Compound, Space group, System, Functional, Surface energy of the lowest termination of (001) where Ge is richest [J/m²], Work function of the lowest termination of (001) where Ge is richest [eV]
tetragonal Al2Ge2Ra, "I4/mmm, #139", "face: (0 0 1), rich: Ge", r2SCAN meta-GGA, 0.53, 1.25